Relaxed structures from a DFT study of these cases:
- a 2-atom Pd cluster on bare RuO2(110)
- a single Pd adatom on bare RuO2(110)
- a 3-atom Pd cluster on bare RuO2(110)
- a 4-atom Pd cluster on bare RuO2(110)
- a 5-atom Pd cluster on bare RuO2(110)
- a 6-atom Pd cluster on bare RuO2(110)

They can include metastable forms and reference structures, such as a clean host or a free molecule. Learned potentials proposed many of the starting structures, and made any amorphous part.

A slab (O72Pd2Ru36, net moment 5 μB), relaxed in PBEsol with the first 36 atoms held:
110
Lattice="11.253 0 0 -4.1649 10.4539 0 0 0 27.3" pbc="T T F"
O 0 0 2
O 8.684 1.742 2
O 6.114 3.484 2
O 3.544 5.227 2
O 0.975 6.969 2
O -1.595 8.711 2
O 2.367 0.725 3.229
Ru 4.342 0.871 3.229
Ru 9.968 0.871 3.229
O 6.316 1.017 3.229
O -0.202 2.467 3.229
Ru 1.772 2.613 3.229
Ru 7.399 2.613 3.229
O 3.747 2.759 3.229
O 8.481 4.21 3.229
Ru -0.797 4.356 3.229
Ru 4.829 4.356 3.229
O 1.177 4.502 3.229
O 5.912 5.952 3.229
Ru 2.259 6.098 3.229
Ru 7.886 6.098 3.229
O -1.393 6.244 3.229
O 3.342 7.694 3.229
Ru -0.31 7.84 3.229
Ru 5.316 7.84 3.229
O 7.291 7.986 3.229
O 0.772 9.437 3.229
Ru -2.88 9.582 3.229
Ru 2.747 9.582 3.229
O 4.721 9.728 3.229
O 0 0 4.457
O 8.684 1.742 4.457
O 6.114 3.484 4.457
O 3.544 5.227 4.457
O 0.975 6.969 4.457
O -1.595 8.711 4.457
O 4.332 0.86 5.109
O 1.765 2.6 5.109
O -0.802 4.34 5.108
O 7.877 6.083 5.109
O 5.306 7.826 5.109
O 2.734 9.573 5.108
Ru 3.051 1.733 6.319
Ru 0.482 3.473 6.314
Ru 9.162 5.22 6.313
Ru 6.594 6.959 6.318
Ru 4.029 8.701 6.313
Ru 1.453 10.445 6.314
O 1.961 0.126 6.387
O 6.708 1.594 6.354
Ru 8.675 1.728 6.404
O -0.61 1.867 6.391
O 4.138 3.337 6.362
Ru 6.108 3.472 6.394
O 8.076 3.611 6.388
O 1.568 5.079 6.355
Ru 3.535 5.217 6.394
O 5.506 5.354 6.383
O -1 6.823 6.357
Ru 0.965 6.956 6.404
O 2.935 7.096 6.388
O 7.684 8.565 6.362
Ru -1.603 8.7 6.403
O 0.366 8.835 6.391
O 5.114 10.307 6.357
Ru 7.081 10.442 6.403
O 4.337 0.867 7.539
O 1.771 2.607 7.539
O -0.793 4.36 7.526
O 7.911 6.116 7.53
O 5.324 7.87 7.53
O 2.749 9.588 7.526
O 8.657 1.676 8.328
O 6.102 3.414 8.309
O 3.483 5.189 8.31
O 0.923 6.92 8.328
O -1.625 8.67 8.325
O 7.061 10.411 8.325
O 5.888 5.917 9.294
Ru 4.316 0.848 9.405
Ru 1.76 2.581 9.405
Ru -0.799 4.329 9.391
Ru 7.851 6.057 9.441
Ru 5.291 7.793 9.441
Ru 2.722 9.571 9.391
O 2.36 0.714 9.545
O -0.197 2.463 9.532
O 8.505 4.193 9.479
Ru 4.813 4.332 9.529
O 3.317 7.711 9.478
O 0.767 9.44 9.532
Ru 9.952 0.835 9.622
O 6.269 0.984 9.605
Ru 7.391 2.603 9.606
O 3.72 2.719 9.594
O 1.164 4.446 9.605
Ru 2.252 6.087 9.606
O -1.438 6.18 9.619
Ru -0.337 7.812 9.622
O 7.241 7.913 9.622
Ru -2.91 9.538 9.63
O 4.679 9.662 9.619
O 8.687 1.749 10.68
O 0.979 6.975 10.68
O -1.612 8.689 10.712
O 7.074 10.43 10.712
O 6.178 3.625 10.779
O 3.651 5.338 10.778
Pd 7.003 5.21 11.742
Pd 4.818 6.691 11.742

A slab (O72Pd2Ru36, net moment 3.6 μB), relaxed in PBEsol with the first 36 atoms held:
110
Lattice="11.253 0 0 -4.1649 10.4539 0 0 0 27.3" pbc="T T F"
O 0 0 2
O 8.684 1.742 2
O 6.114 3.484 2
O 3.544 5.227 2
O 0.975 6.969 2
O -1.595 8.711 2
O 2.367 0.725 3.229
Ru 4.342 0.871 3.229
Ru 9.968 0.871 3.229
O 6.316 1.017 3.229
O -0.202 2.467 3.229
Ru 1.772 2.613 3.229
Ru 7.399 2.613 3.229
O 3.747 2.759 3.229
O 8.481 4.21 3.229
Ru -0.797 4.356 3.229
Ru 4.829 4.356 3.229
O 1.177 4.502 3.229
O 5.912 5.952 3.229
Ru 2.259 6.098 3.229
Ru 7.886 6.098 3.229
O -1.393 6.244 3.229
O 3.342 7.694 3.229
Ru -0.31 7.84 3.229
Ru 5.316 7.84 3.229
O 7.291 7.986 3.229
O 0.772 9.437 3.229
Ru -2.88 9.582 3.229
Ru 2.747 9.582 3.229
O 4.721 9.728 3.229
O 0 0 4.457
O 8.684 1.742 4.457
O 6.114 3.484 4.457
O 3.544 5.227 4.457
O 0.975 6.969 4.457
O -1.595 8.711 4.457
O 4.338 0.872 5.107
O 1.767 2.616 5.106
O -0.797 4.356 5.109
O 7.891 6.095 5.106
O 5.32 7.84 5.107
O 2.747 9.583 5.113
Ru 3.052 1.748 6.306
Ru 0.486 3.485 6.316
Ru -2.081 5.227 6.316
Ru 6.606 6.963 6.307
Ru 4.024 8.717 6.32
Ru 1.469 10.448 6.32
Ru 11.251 0.001 6.403
O 1.968 0.136 6.375
O 6.715 1.603 6.373
Ru 8.682 1.743 6.397
O -0.602 1.88 6.373
O 4.147 3.351 6.377
Ru 6.116 3.482 6.406
O 8.081 3.622 6.37
O 1.577 5.089 6.37
Ru 3.542 5.229 6.406
O 5.511 5.36 6.377
O -0.993 6.832 6.374
Ru 0.977 6.968 6.397
O 2.943 7.109 6.373
O 7.69 8.576 6.375
Ru -1.593 8.71 6.403
O 0.376 8.849 6.375
O 5.118 10.316 6.374
O 4.34 0.883 7.5
O 1.768 2.619 7.541
O -0.797 4.356 7.537
O 7.891 6.093 7.541
O 5.318 7.828 7.5
O 2.746 9.582 7.573
O 0.018 0.006 8.322
O 8.678 1.751 8.312
O 6.115 3.494 8.327
O 3.544 5.218 8.327
O 0.98 6.96 8.312
O -1.612 8.706 8.322
Ru 4.33 0.879 9.353
Ru 1.755 2.63 9.416
Ru -0.797 4.356 9.395
Ru 7.903 6.082 9.416
Ru 5.329 7.832 9.353
O 2.375 0.764 9.545
O 6.267 1.006 9.536
O 3.391 7.705 9.536
O 7.283 7.947 9.545
O 0.752 9.476 9.453
Ru 2.747 9.582 9.545
O 4.741 9.688 9.453
Ru 9.949 0.875 9.59
O -0.206 2.497 9.583
Ru 7.4 2.579 9.62
O 3.715 2.737 9.551
O 8.511 4.208 9.594
Ru 4.829 4.356 9.609
O 1.148 4.503 9.594
O 5.943 5.974 9.55
Ru 2.258 6.131 9.62
O -1.388 6.214 9.582
Ru -0.291 7.837 9.591
Ru -2.88 9.582 9.606
O -0.004 0.008 10.664
O 6.117 3.483 10.667
O 3.541 5.228 10.667
O -1.59 8.704 10.664
O 8.569 1.574 10.865
O 1.089 7.137 10.864
Pd 1.747 8.817 11.781
Pd 3.746 10.348 11.781

A slab (O72Pd2Ru36, net moment 8.4 μB), relaxed in r2SCAN+rVV10 with the first 36 atoms held:
110
Lattice="11.253 0 0 -4.1649 10.4539 0 0 0 27.3" pbc="T T F"
O 0 0 2
O 8.684 1.742 2
O 6.114 3.484 2
O 3.544 5.227 2
O 0.975 6.969 2
O -1.595 8.711 2
O 2.367 0.725 3.229
Ru 4.342 0.871 3.229
Ru 9.968 0.871 3.229
O 6.316 1.017 3.229
O -0.202 2.467 3.229
Ru 1.772 2.613 3.229
Ru 7.399 2.613 3.229
O 3.747 2.759 3.229
O 8.481 4.21 3.229
Ru -0.797 4.356 3.229
Ru 4.829 4.356 3.229
O 1.177 4.502 3.229
O 5.912 5.952 3.229
Ru 2.259 6.098 3.229
Ru 7.886 6.098 3.229
O -1.393 6.244 3.229
O 3.342 7.694 3.229
Ru -0.31 7.84 3.229
Ru 5.316 7.84 3.229
O 7.291 7.986 3.229
O 0.772 9.437 3.229
Ru -2.88 9.582 3.229
Ru 2.747 9.582 3.229
O 4.721 9.728 3.229
O 0 0 4.457
O 8.684 1.742 4.457
O 6.114 3.484 4.457
O 3.544 5.227 4.457
O 0.975 6.969 4.457
O -1.595 8.711 4.457
O 4.332 0.86 5.102
O 1.766 2.6 5.102
O -0.802 4.341 5.1
O 7.878 6.085 5.1
O 5.308 7.828 5.1
O 2.735 9.573 5.1
Ru 3.051 1.734 6.329
Ru 0.484 3.475 6.325
Ru 9.164 5.221 6.325
Ru 6.594 6.959 6.33
Ru 4.029 8.703 6.325
Ru 1.455 10.447 6.325
O 1.968 0.136 6.396
O 6.706 1.584 6.361
Ru 8.678 1.73 6.418
O -0.601 1.878 6.398
O 4.132 3.328 6.37
Ru 6.109 3.47 6.411
O 8.083 3.621 6.394
O 1.56 5.073 6.361
Ru 3.533 5.216 6.412
O 5.512 5.362 6.396
O -1.005 6.815 6.364
Ru 0.966 6.959 6.418
O 2.942 7.107 6.394
O 7.678 8.557 6.366
Ru -1.604 8.7 6.422
O 0.372 8.848 6.398
O 5.109 10.3 6.364
Ru 7.081 10.441 6.422
O 4.34 0.872 7.574
O 1.774 2.612 7.574
O -0.79 4.362 7.562
O 7.918 6.121 7.556
O 5.327 7.878 7.556
O 2.749 9.592 7.562
O 6.099 3.405 8.332
O 3.476 5.183 8.333
O 8.657 1.683 8.353
O 0.93 6.922 8.353
O -1.629 8.669 8.352
O 7.062 10.406 8.352
O 5.889 5.918 9.317
Ru 4.321 0.852 9.427
Ru 1.762 2.587 9.427
Ru -0.799 4.329 9.415
Ru 2.722 9.572 9.415
O 8.503 4.185 9.529
Ru 4.818 4.339 9.546
Ru 7.859 6.061 9.455
O 3.311 7.705 9.529
Ru 5.292 7.801 9.455
O 2.36 0.713 9.611
O -0.197 2.456 9.59
O 0.759 9.437 9.59
Ru 9.956 0.834 9.678
O 6.28 0.989 9.676
Ru 7.407 2.591 9.65
O 3.728 2.732 9.669
O 1.165 4.458 9.676
Ru 2.236 6.097 9.65
O -1.43 6.191 9.691
Ru -0.34 7.815 9.678
O 7.248 7.923 9.681
Ru -2.905 9.545 9.679
O 4.686 9.674 9.691
O 8.7 1.748 10.784
O 6.191 3.623 10.816
O 3.645 5.35 10.816
O 0.974 6.987 10.784
O -1.611 8.698 10.802
O 7.082 10.433 10.802
Pd 7.011 5.228 11.786
Pd 4.833 6.705 11.786

A slab (O72Pd2Ru36, net moment 6.6 μB), relaxed in RPBE with the first 36 atoms held:
110
Lattice="11.253 0 0 -4.1649 10.4539 0 0 0 27.3" pbc="T T F"
O 0 0 2
O 8.684 1.742 2
O 6.114 3.484 2
O 3.544 5.227 2
O 0.975 6.969 2
O -1.595 8.711 2
O 2.367 0.725 3.229
Ru 4.342 0.871 3.229
Ru 9.968 0.871 3.229
O 6.316 1.017 3.229
O -0.202 2.467 3.229
Ru 1.772 2.613 3.229
Ru 7.399 2.613 3.229
O 3.747 2.759 3.229
O 8.481 4.21 3.229
Ru -0.797 4.356 3.229
Ru 4.829 4.356 3.229
O 1.177 4.502 3.229
O 5.912 5.952 3.229
Ru 2.259 6.098 3.229
Ru 7.886 6.098 3.229
O -1.393 6.244 3.229
O 3.342 7.694 3.229
Ru -0.31 7.84 3.229
Ru 5.316 7.84 3.229
O 7.291 7.986 3.229
O 0.772 9.437 3.229
Ru -2.88 9.582 3.229
Ru 2.747 9.582 3.229
O 4.721 9.728 3.229
O 0 0 4.457
O 8.684 1.742 4.457
O 6.114 3.484 4.457
O 3.544 5.227 4.457
O 0.975 6.969 4.457
O -1.595 8.711 4.457
O 4.332 0.859 5.146
O 1.765 2.6 5.146
O -0.803 4.341 5.145
O 7.877 6.084 5.147
O 5.307 7.826 5.147
O 2.735 9.572 5.145
O 6.707 1.591 6.421
Ru 3.052 1.734 6.393
O 4.137 3.334 6.426
Ru 0.483 3.474 6.388
O 1.567 5.077 6.422
Ru 9.162 5.222 6.391
O -1.002 6.821 6.427
Ru 6.595 6.96 6.397
O 7.681 8.562 6.43
Ru 4.031 8.701 6.391
O 5.113 10.305 6.427
Ru 1.454 10.446 6.388
O 1.964 0.131 6.459
Ru 8.676 1.729 6.483
O -0.607 1.871 6.464
Ru 6.109 3.473 6.467
O 8.08 3.614 6.459
Ru 3.536 5.217 6.468
O 5.509 5.359 6.454
Ru 0.965 6.957 6.482
O 2.937 7.101 6.46
Ru -1.604 8.701 6.482
O 0.368 8.84 6.464
Ru 7.082 10.442 6.482
O -0.789 4.363 7.647
O 2.751 9.593 7.647
O 4.339 0.873 7.662
O 1.775 2.611 7.663
O 7.91 6.117 7.652
O 5.325 7.869 7.652
O 8.651 1.677 8.449
O 6.095 3.417 8.421
O 3.489 5.183 8.423
O 0.925 6.915 8.449
O -1.628 8.667 8.446
O 7.059 10.407 8.446
Ru -0.797 4.328 9.54
O 5.888 5.917 9.481
Ru 2.721 9.573 9.54
Ru 4.316 0.85 9.557
Ru 1.763 2.582 9.557
O 8.501 4.191 9.633
Ru 7.852 6.056 9.602
O 3.317 7.706 9.632
Ru 5.29 7.793 9.602
O 2.359 0.713 9.723
O -0.198 2.46 9.693
Ru 4.82 4.338 9.71
O 0.763 9.438 9.694
Ru 9.954 0.836 9.791
O 6.267 0.99 9.792
Ru 7.382 2.613 9.778
O 3.725 2.726 9.789
O 1.17 4.446 9.791
Ru 2.264 6.083 9.776
O -1.433 6.181 9.801
Ru -0.338 7.815 9.793
O 7.242 7.915 9.815
Ru -2.908 9.541 9.823
O 4.678 9.668 9.8
O 8.682 1.753 10.878
O 0.984 6.972 10.88
O -1.61 8.697 10.941
O 7.081 10.435 10.941
O 6.178 3.623 11.014
O 3.651 5.336 11.008
Pd 7.051 5.218 12.04
Pd 4.806 6.737 12.038

A slab (O72Pd3Ru36, net moment 2.2 μB), relaxed in PBEsol with the first 36 atoms held:
111
Lattice="11.253 0 0 -4.1649 10.4539 0 0 0 27.3" pbc="T T F"
O 0 0 2
O 8.684 1.742 2
O 6.114 3.484 2
O 3.544 5.227 2
O 0.975 6.969 2
O -1.595 8.711 2
O 2.367 0.725 3.229
Ru 4.342 0.871 3.229
Ru 9.968 0.871 3.229
O 6.316 1.017 3.229
O -0.202 2.467 3.229
Ru 1.772 2.613 3.229
Ru 7.399 2.613 3.229
O 3.747 2.759 3.229
O 8.481 4.21 3.229
Ru -0.797 4.356 3.229
Ru 4.829 4.356 3.229
O 1.177 4.502 3.229
O 5.912 5.952 3.229
Ru 2.259 6.098 3.229
Ru 7.886 6.098 3.229
O -1.393 6.244 3.229
O 3.342 7.694 3.229
Ru -0.31 7.84 3.229
Ru 5.316 7.84 3.229
O 7.291 7.986 3.229
O 0.772 9.437 3.229
Ru -2.88 9.582 3.229
Ru 2.747 9.582 3.229
O 4.721 9.728 3.229
O 0 0 4.457
O 8.684 1.742 4.457
O 6.114 3.484 4.457
O 3.544 5.227 4.457
O 0.975 6.969 4.457
O -1.595 8.711 4.457
O 4.347 0.881 5.109
O 1.77 2.626 5.107
O -0.794 4.365 5.11
O 7.894 6.104 5.11
O 5.329 7.844 5.107
O 2.754 9.591 5.11
Ru 5.633 0.008 6.317
Ru 3.062 1.747 6.313
Ru 0.488 3.491 6.314
Ru -2.077 5.234 6.323
Ru 6.608 6.972 6.314
Ru 4.034 8.718 6.313
Ru 0.006 0.007 6.403
O 1.972 0.143 6.361
O 6.72 1.612 6.383
Ru 8.691 1.749 6.395
O -0.595 1.885 6.363
O 4.149 3.355 6.386
Ru 6.117 3.493 6.394
O 8.088 3.629 6.368
O 1.582 5.094 6.383
Ru 3.549 5.236 6.404
O 5.516 5.372 6.363
O -0.987 6.841 6.386
Ru 0.983 6.976 6.396
O 2.949 7.112 6.36
O 7.692 8.582 6.382
Ru -1.591 8.721 6.397
O 0.379 8.856 6.372
O 5.125 10.323 6.387
O 4.309 0.861 7.529
O 1.768 2.611 7.527
O -0.798 4.359 7.543
O 7.89 6.098 7.544
O 5.316 7.835 7.527
O 2.75 9.549 7.529
O 0.045 0.033 8.333
O 8.74 1.772 8.318
O 6.12 3.548 8.317
O 3.558 5.28 8.335
O 1.007 6.982 8.319
O -1.595 8.745 8.321
O 6.337 1.047 9.264
Ru 4.367 0.916 9.442
Ru 1.77 2.642 9.393
Ru -0.791 4.367 9.409
Ru 7.896 6.108 9.409
Ru 5.344 7.848 9.392
Ru 2.781 9.623 9.442
Ru 7.407 2.629 9.545
O 3.719 2.772 9.49
O -1.399 6.232 9.532
O 4.744 9.707 9.489
O 2.406 0.792 9.604
Ru 9.975 0.874 9.612
O -0.189 2.51 9.6
O 8.5 4.238 9.593
Ru 4.83 4.361 9.614
O 1.165 4.509 9.561
O 5.947 5.98 9.6
Ru 2.267 6.146 9.633
Ru -0.322 7.819 9.573
O 3.39 7.755 9.603
O 7.301 7.978 9.559
O 0.8 9.478 9.574
Ru -2.84 9.608 9.631
O 0.011 0.006 10.681
O 3.546 5.239 10.677
O 8.591 1.629 10.788
O 6.04 3.353 10.793
O 1.008 7.057 10.765
O -1.531 8.768 10.752
Pd 0.834 9.489 11.641
Pd 7.367 0.277 11.736
Pd 5.243 1.704 11.737

A slab (O72Pd3Ru36, net moment 2.4 μB), relaxed in PBEsol with the first 36 atoms held:
111
Lattice="11.253 0 0 -4.1649 10.4539 0 0 0 27.3" pbc="T T F"
O 0 0 2
O 8.684 1.742 2
O 6.114 3.484 2
O 3.544 5.227 2
O 0.975 6.969 2
O -1.595 8.711 2
O 2.367 0.725 3.229
Ru 4.342 0.871 3.229
Ru 9.968 0.871 3.229
O 6.316 1.017 3.229
O -0.202 2.467 3.229
Ru 1.772 2.613 3.229
Ru 7.399 2.613 3.229
O 3.747 2.759 3.229
O 8.481 4.21 3.229
Ru -0.797 4.356 3.229
Ru 4.829 4.356 3.229
O 1.177 4.502 3.229
O 5.912 5.952 3.229
Ru 2.259 6.098 3.229
Ru 7.886 6.098 3.229
O -1.393 6.244 3.229
O 3.342 7.694 3.229
Ru -0.31 7.84 3.229
Ru 5.316 7.84 3.229
O 7.291 7.986 3.229
O 0.772 9.437 3.229
Ru -2.88 9.582 3.229
Ru 2.747 9.582 3.229
O 4.721 9.728 3.229
O 0 0 4.457
O 8.684 1.742 4.457
O 6.114 3.484 4.457
O 3.544 5.227 4.457
O 0.975 6.969 4.457
O -1.595 8.711 4.457
O 4.335 0.872 5.108
O 1.772 2.615 5.11
O -0.796 4.355 5.11
O 7.894 6.098 5.108
O 5.315 7.838 5.11
O 2.749 9.586 5.11
Ru 5.629 0.001 6.315
Ru 3.055 1.742 6.314
Ru 0.488 3.485 6.322
Ru -2.079 5.228 6.315
Ru 6.601 6.968 6.314
Ru 4.032 8.713 6.315
Ru 0 0.001 6.397
O 1.968 0.137 6.366
O 6.713 1.607 6.379
Ru 8.68 1.747 6.393
O -0.603 1.881 6.376
O 4.149 3.343 6.375
Ru 6.114 3.485 6.41
O 8.08 3.627 6.374
O 1.579 5.09 6.376
Ru 3.549 5.224 6.391
O 5.516 5.362 6.375
O -0.992 6.833 6.368
Ru 0.976 6.97 6.397
O 2.945 7.105 6.375
O 7.689 8.576 6.375
Ru -1.594 8.712 6.394
O 0.375 8.847 6.373
O 5.119 10.32 6.377
O 4.342 0.87 7.532
O 1.769 2.612 7.538
O -0.793 4.357 7.539
O 7.886 6.099 7.532
O 5.339 7.843 7.526
O 2.723 9.576 7.531
O 0.034 0.009 8.323
O 8.674 1.764 8.317
O 3.555 5.211 8.313
O 0.947 6.965 8.322
O -1.592 8.713 8.316
O 6.114 3.49 8.352
Ru 4.335 0.887 9.399
Ru 1.778 2.61 9.406
Ru -0.804 4.36 9.406
Ru 7.895 6.086 9.4
Ru 5.348 7.843 9.421
Ru 2.72 9.588 9.431
O 4.723 9.731 9.433
O 6.281 1 9.536
O -0.187 2.503 9.542
O 1.161 4.465 9.538
O 5.947 5.977 9.543
O 3.351 7.693 9.466
O 2.388 0.75 9.569
Ru 9.989 0.919 9.571
Ru 7.4 2.581 9.638
O 3.726 2.76 9.582
O 8.502 4.214 9.586
Ru 4.823 4.395 9.64
Ru 2.24 6.045 9.571
O -1.41 6.222 9.567
Ru -0.316 7.854 9.617
O 7.282 7.953 9.565
O 0.785 9.475 9.573
Ru -2.869 9.573 9.617
O 0.002 0.009 10.654
O 6.113 3.489 10.668
O 0.975 6.959 10.652
O -1.595 8.712 10.733
O 8.63 1.606 10.84
O 3.597 5.372 10.836
Pd 3.801 7.521 11.533
Pd 4.201 9.997 11.526
Pd 3.834 8.817 13.696

A slab (O72Pd3Ru36, net moment 3.2 μB), relaxed in PBEsol with the first 36 atoms held:
111
Lattice="11.253 0 0 -4.1649 10.4539 0 0 0 27.3" pbc="T T F"
O 0 0 2
O 8.684 1.742 2
O 6.114 3.484 2
O 3.544 5.227 2
O 0.975 6.969 2
O -1.595 8.711 2
O 2.367 0.725 3.229
Ru 4.342 0.871 3.229
Ru 9.968 0.871 3.229
O 6.316 1.017 3.229
O -0.202 2.467 3.229
Ru 1.772 2.613 3.229
Ru 7.399 2.613 3.229
O 3.747 2.759 3.229
O 8.481 4.21 3.229
Ru -0.797 4.356 3.229
Ru 4.829 4.356 3.229
O 1.177 4.502 3.229
O 5.912 5.952 3.229
Ru 2.259 6.098 3.229
Ru 7.886 6.098 3.229
O -1.393 6.244 3.229
O 3.342 7.694 3.229
Ru -0.31 7.84 3.229
Ru 5.316 7.84 3.229
O 7.291 7.986 3.229
O 0.772 9.437 3.229
Ru -2.88 9.582 3.229
Ru 2.747 9.582 3.229
O 4.721 9.728 3.229
O 0 0 4.457
O 8.684 1.742 4.457
O 6.114 3.484 4.457
O 3.544 5.227 4.457
O 0.975 6.969 4.457
O -1.595 8.711 4.457
O 4.337 0.863 5.11
O 1.764 2.605 5.108
O -0.808 4.357 5.107
O 7.88 6.092 5.11
O 5.314 7.831 5.109
O 2.747 9.567 5.107
Ru 3.052 1.735 6.316
Ru 0.484 3.479 6.31
Ru 9.165 5.224 6.315
Ru 6.597 6.962 6.322
Ru 4.031 8.702 6.311
Ru 1.455 10.449 6.314
O 1.963 0.132 6.38
O 6.713 1.595 6.361
Ru 8.676 1.735 6.412
O -0.61 1.876 6.38
O 4.142 3.34 6.369
Ru 6.113 3.473 6.395
O 8.082 3.613 6.381
O 1.574 5.084 6.362
Ru 3.542 5.219 6.403
O 5.51 5.354 6.383
O -0.999 6.827 6.363
Ru 0.97 6.961 6.4
O 2.938 7.098 6.379
O 7.682 8.569 6.367
Ru -1.602 8.705 6.403
O 0.366 8.843 6.387
O 5.111 10.312 6.361
Ru 7.078 10.451 6.391
O 4.368 0.878 7.54
O 1.764 2.641 7.517
O -0.798 4.357 7.529
O 7.884 6.099 7.542
O 5.316 7.831 7.543
O 2.751 9.585 7.519
O 8.648 1.71 8.344
O 6.109 3.447 8.313
O 3.523 5.22 8.326
O 0.963 6.916 8.321
O -1.612 8.646 8.327
O 7.034 10.436 8.307
O 2.346 0.693 9.286
Ru 1.753 2.575 9.428
Ru -0.824 4.339 9.398
Ru 7.878 6.084 9.407
Ru 5.313 7.817 9.411
Ru 2.756 9.554 9.383
Ru 4.317 0.811 9.458
O -0.213 2.486 9.497
O 5.93 5.948 9.546
O 3.353 7.693 9.549
O 0.807 9.412 9.488
Ru -2.916 9.581 9.544
O 6.287 0.943 9.591
Ru 9.984 0.863 9.63
Ru 7.342 2.588 9.643
O 3.706 2.728 9.552
O 8.462 4.215 9.568
Ru 4.854 4.346 9.582
O 1.133 4.439 9.599
Ru 2.24 6.065 9.619
O -1.424 6.204 9.594
Ru -0.308 7.813 9.602
O 7.265 7.959 9.591
O 4.72 9.678 9.601
O 8.679 1.742 10.657
O 3.546 5.207 10.667
O 0.973 6.949 10.708
O -1.554 8.797 10.742
O 0.123 0.158 10.827
O 6.005 3.356 10.85
Pd 4.089 2.387 11.642
Pd -0.665 10.3 11.738
Pd 1.525 1.484 11.758

A slab (O72Pd3Ru36, net moment 2.9 μB), relaxed in PBEsol with the first 36 atoms held:
111
Lattice="11.253 0 0 -4.1649 10.4539 0 0 0 27.3" pbc="T T F"
O 0 0 2
O 8.684 1.742 2
O 6.114 3.484 2
O 3.544 5.227 2
O 0.975 6.969 2
O -1.595 8.711 2
O 2.367 0.725 3.229
Ru 4.342 0.871 3.229
Ru 9.968 0.871 3.229
O 6.316 1.017 3.229
O -0.202 2.467 3.229
Ru 1.772 2.613 3.229
Ru 7.399 2.613 3.229
O 3.747 2.759 3.229
O 8.481 4.21 3.229
Ru -0.797 4.356 3.229
Ru 4.829 4.356 3.229
O 1.177 4.502 3.229
O 5.912 5.952 3.229
Ru 2.259 6.098 3.229
Ru 7.886 6.098 3.229
O -1.393 6.244 3.229
O 3.342 7.694 3.229
Ru -0.31 7.84 3.229
Ru 5.316 7.84 3.229
O 7.291 7.986 3.229
O 0.772 9.437 3.229
Ru -2.88 9.582 3.229
Ru 2.747 9.582 3.229
O 4.721 9.728 3.229
O 0 0 4.457
O 8.684 1.742 4.457
O 6.114 3.484 4.457
O 3.544 5.227 4.457
O 0.975 6.969 4.457
O -1.595 8.711 4.457
O 4.351 0.879 5.107
O 1.778 2.621 5.11
O -0.796 4.372 5.107
O 7.889 6.108 5.109
O 5.322 7.846 5.11
O 2.758 9.581 5.107
Ru 5.631 0.005 6.309
Ru 3.063 1.749 6.315
Ru 0.495 3.489 6.313
Ru -2.082 5.236 6.311
Ru 6.605 6.976 6.321
Ru 4.037 8.713 6.315
Ru 0.001 0.011 6.395
O 1.972 0.144 6.369
O 6.725 1.608 6.379
Ru 8.691 1.749 6.413
O -0.598 1.889 6.36
O 4.152 3.352 6.379
Ru 6.125 3.487 6.39
O 8.092 3.626 6.359
O 1.584 5.095 6.388
Ru 3.552 5.232 6.404
O 5.521 5.369 6.366
O -0.989 6.84 6.378
Ru 0.98 6.977 6.4
O 2.949 7.111 6.363
O 7.693 8.584 6.383
Ru -1.592 8.719 6.403
O 0.375 8.854 6.362
O 5.12 10.325 6.381
O 4.35 0.843 7.516
O 1.747 2.607 7.54
O -0.802 4.354 7.519
O 7.887 6.108 7.542
O 5.318 7.838 7.542
O 2.747 9.581 7.529
O 0.005 0.037 8.315
O 8.719 1.772 8.344
O 6.167 3.502 8.304
O 3.562 5.293 8.329
O 0.985 7.022 8.32
O -1.574 8.718 8.325
O 3.768 2.791 9.287
Ru 4.361 0.909 9.427
Ru -0.807 4.386 9.382
Ru 7.89 6.122 9.41
Ru 5.325 7.855 9.406
Ru 2.774 9.6 9.399
O 2.41 0.756 9.546
O 6.326 1 9.496
Ru 1.796 2.674 9.459
Ru 4.869 4.355 9.545
O 1.142 4.527 9.487
O -1.403 6.245 9.548
O 7.272 7.991 9.544
Ru 10.023 0.898 9.643
O -0.174 2.543 9.592
Ru 7.38 2.624 9.63
O 8.482 4.261 9.602
O 5.938 5.98 9.591
Ru 2.256 6.127 9.601
O 3.372 7.736 9.595
Ru -0.288 7.872 9.62
O 0.817 9.499 9.6
Ru -2.903 9.594 9.582
O 4.74 9.724 9.568
O 8.684 1.742 10.656
O 3.505 5.141 10.734
O 0.975 6.988 10.714
O -1.597 8.729 10.662
O 5.99 3.323 10.835
O 0.108 0.128 10.852
Pd 2.007 1.109 11.64
Pd 2.612 3.644 11.737
Pd 4.577 1.993 11.76
